Computed values

crystal	symmetry	case	theory	VBM depth below vacuum [eV]
rhombohedral perovskite CsGeCl₃	-	(112̄0) facet, Cl termination above CsGeCl, from the bulk band edges	HSE	5.34
TiGe2O6	C2/c	(11-1) surface, ending in O over Ge, from the bulk band edges	r²SCAN	8.55